Simulation summary

formula, symmetry, functional, mean atomic volume [Å3/atom]
Ag1 Rh1 Te2, No. 166, MS1, 27.1